Calculations on a neutral tin-on-hafnium antisite defect in HfSnO4 (Cmmm) (24-atom supercell, referenced to the pure elements) with GGA-PBEsol (remark: doubtful: it includes the strain energy of another functional's geometry) yield a formation enthalpy of 5.74 eV. Calculations on a mercury substitutional on gallium (4-fold site) in GaVC2 (P3m1) (substituted fraction x = 1/8) with GGA-PBEsol (remark: doubtful) yield a substitution energy of 1.70 eV. Calculations on CuAgAl2S4 (I-4) with LDA yield a compression modulus of 88 GPa. With GGA-PBE, we obtain for ZrAl3 (C2/m) a DOS near EF (about ±0.4 eV) of 0.268 states/eV per atom. With rev-vdW-DF2, we obtain for MoSeTe (P6_3mc) an E_f of -0.43 eV atom⁻¹. With AM05, we obtain for the (10-10) surface of NiAs-type CrSb (P63/mmc) (13.5 Å film) (remark: doubtful: it includes the strain energy of another functional's geometry) a surface energy per unit area of 1.18 J m⁻². Calculations on the (001) surface plane of α-cristobalite-like CO2 (5.6 Å thick layer) with r²SCAN yield an electron affinity of 3.49 eV. Calculations on a slab cut parallel to the (110) plane of InAs (about 11 Å thick, with antimony in place of the outermost arsenic) with HSE06 yield a calculated direct band gap of 1.087 eV. With PBE+D3(BJ), we obtain for Cl substituting for S (site 1 of 4) in W3S4Se2 (Cm) (8.33% Cl) a calculated largest Eg near the Fermi energy of 0.813 eV and a calculated energy gap between occupied and unoccupied states of 0.000 eV. Calculations on a neutral vacant barium site in rhombohedral BaTiO3 (R3m) (35-atom supercell, referenced to the pure elements) with GGA-PBE (remark: doubtful: it includes the strain energy of another functional's geometry) yield a formation enthalpy of 8.44 eV. With PBE+D4, we obtain for a neutral vacant aluminum site (site 2 of 2) in ordered In0.5Ga0.5AlO3 (R3) (supercell size: 40 atoms) a total magnetic moment per cell of 3 μB and a maximum spin magnetic moment on a single atom of 0.374 μB. Calculations on a nanosheet of ScGe2SbSe5 (P3m1) (layer count 2) with rev-vdW-DF2 yield an average distance from each atom to its closest neighbor of 2.753 Å, a thickness d from the bottommost to the topmost atom of 29.22 Å and an average layer-to-layer distance of 16.11 Å. With GGA-PBEsol, we obtain for ordered Si1.5Ge1.5N4 (C2) an arithmetic mean of the Voigt and Reuss shear moduli of 121.3 GPa, a Young's modulus (Voigt–Reuss–Hill average) of 309.0 GPa, a frequency of the highest optical mode at Γ in the computed cell of 911.2 cm^-1, an E_mix (ref. Ge3N4 and Si3N4, both I-43d) of 1.157 meV per atom, a Hill-averaged Poisson ratio of 0.274 and an empirical Vickers hardness estimate of 18.31 GPa. Calculations on the (100) surface plane of TaSiAs (P4/nmm) (5.3 Å thick layer) with GGA-PBE yield a DOS near EF (about ±0.2 eV) of 0.855 states/eV per atom. With r²SCAN, we obtain for the (010) surface plane of ordered W0.5Mo0.5Si2 (P2_1/m) (4.6 Å thick layer) a DOS near EF (about ±0.2 eV) of 0.556 states/eV per atom. Calculations on Pb3Se2Te (Immm) with LAK yield a calculated E_gap of 0.97 eV. With HSE06@PBE, we obtain for a nanosheet of ordered InSe0.5S0.5 (P3m1) (layer count 3) a calculated direct band gap of 1.591 eV. Calculations on Co3Fe2NiP4 (Pmm2) with GGA-PBE yield a volume per atom of 11.7 Å^3/atom. Calculations on the (11-20) surface plane of Cd2ZnSTe2 (P3m1) (4.3 Å thick layer) with PET-MAD-S 1.6 (machine-learned potential) yield a surface energy per unit area of 0.26 J m⁻². Calculations on a nanosheet of ordered MoS0.5Se1.5 (C2/m) (layer count 2) with LDA yield an electron affinity of 4.14 eV. Calculations on a nanosheet of VCrP2Se8 (C2) (1 monolayer) with HSE06 yield a calculated E_gap of 1.20 eV. Calculations on ordered Zr1.5Ti0.5N (Amm2) with PET-OMat-S (machine-learned potential) (remark: without LO-TO splitting) yield a highest-frequency Γ mode without LO–TO splitting of 508 cm^-1. Calculations on a nanosheet of Pt2PBr (R3m) (layer count 2) with PBE+D3(BJ) (remark: doubtful) yield an electron affinity of 5.37 eV. With GGA-PBEsol, we obtain for the (001) surface of CuSe2 (Pa-3) (12.1 Å film) an average distance from each atom to its closest neighbor of 2.403 Å, a film thickness (nucleus to nucleus) of 10.43 Å and a smallest interatomic separation of 2.357 Å. With SCAN, we obtain for the (100) surface plane of ZrSiSe (P4/nmm) (7.2 Å thick layer) an electron affinity of 4.65 eV. Calculations on the (010) surface plane of PdNiSi2 (Pmn2_1) (10.7 Å thick layer) with GGA-PBEsol yield a surface energy per unit area of 1.93 J m⁻². With LDA, we obtain for 1T-TiSSe (P3m1) an E_f of -1.32 eV atom⁻¹. With WC, we obtain for a neutral zinc-on-magnesium antisite defect in MgCdZnO3 (P2_1/m) (supercell size: 24 atoms) a calculated largest Eg near the Fermi energy of 0.798 eV and a calculated energy gap between occupied and unoccupied states of 0.798 eV. Calculations on a sheet of Zr4TeS3Se4 with GGA-PBE yield an E_f of -1.37 eV atom⁻¹. Calculations on TaWSe4 (P-3m1) with rev-vdW-DF2 yield a DOS near EF (about ±0.4 eV) of 0.372 states/eV per atom. With LDA, we obtain for ScIn3N4 (Pm-3m) a calculated largest Eg near the Fermi energy of 0.201 eV and a calculated energy gap between occupied and unoccupied states of 0.201 eV. With WC, we obtain for VMo3N4 (P6_3/mmc) a DOS near EF (about ±0.4 eV) of 0.483 states/eV per atom.